Computed values

We ran r2SCAN on the Sc-Co-Zn compound Sc$_{4}$CoZn (C2/c, monoclinic) and found that its V$_{zz}$(Co) is 6.61 ×10²¹ V/m², its Co-site field-gradient asymmetry parameter is 0.91, its absolute value of eQV_zz/h at the cobalt nucleus is 67.1 MHz, its max. NQR freq. (Co) is 13.1 MHz, its V$_{zz}$(Zn) is -3.42 ×10²¹ V/m² and its Zn-site field-gradient asymmetry parameter is 0.46.
When SrAtF (P4/nmm, tetragonal) is calculated with r2SCAN + spin-orbit coupling, the energy separation of the spin-split valence bands is 0.00 meV, the valence-band spin-splitting coefficient α is 0.00 eV Å, the spin splitting Δ$_{CB}$ is 0.00 meV and the k-linear conduction-band spin-splitting coefficient is 0.00 eV Å.